With MEAM (force field), we obtain for a (001)-oriented surface of PtV<sub>11</sub> in No. 71 (d<sub>slab</sub> = 12.4 Å) a surface energy γ of 2.6 J/m².
Calculations on the (100) surface of LiAuS2 in C2/m (10.1 Å film) with AM05 yield a surface energy γ of 0.2 J/m².